transition-state theory on rev-vdW-DF2//r2SCAN+rVV10 (no better than guessing on published processes) gives the initial uptake of tris(acetylacetonato)ruthenium with no inhibitor on amorphous WO3 with 4.1 OH per nm² (a model of tungsten's native oxide) versus amorphous Si3N4 with 4.3 NH2 and 4.3 NH per nm² (precursor pressure of 10 Pa) (remark: this method missed its lab check on sticking probabilities; first steps on ideal surfaces, not a film's selectivity; one patch of a glass that a learned potential made; the slab has a lower form; this approach missed its lab check on selectivity; uptake on oxidised W may be too high) a log10 of the uptake rate on oxidised W over that on Si3N4 (150 °C) of 12.2, a log10 of the uptake rate on oxidised W over that on Si3N4 (250 °C) of 9.9 and a log10 of the uptake rate on oxidised W over that on Si3N4 (350 °C) of 8.3.